Computed values

crystal	symmetry	system	theory	remark	highest zone-center phonon [cm-1]
L21 FeCo₂Ga	-	-	HISS	doubtful; without LO-TO splitting	269
rubidium sodium gallium iodide Rb₂NaGaI₄	P2/m	P = 2 GPa	DFT (PBEsol)	without LO-TO splitting	152